gaseous Ru(tBu-dad), name: (1,4-di-tert-butyl-1,4-diazabutadiene)ruthenium by G0W0@ωB97X-D3(BJ)//ωB97X-D3(BJ) (remark: not checked against measurements; a ground state's spin is unsure) -> negative of the energy of occupied level 31 relative to vacuum, counted from the highest, degenerate levels grouped 22.3 eV, negative of the energy of occupied level 32 relative to vacuum, counted from the highest, degenerate levels grouped 23.9 eV, negative of the energy of occupied level 33 relative to vacuum, counted from the highest, degenerate levels grouped 25.0 eV, negative of the energy of occupied level 34 relative to vacuum, counted from the highest, degenerate levels grouped 27.0 eV, negative of the energy of occupied level 35 relative to vacuum, counted from the highest, degenerate levels grouped 27.5 eV, negative of the energy of occupied level 36 relative to vacuum, counted from the highest, degenerate levels grouped 27.7 eV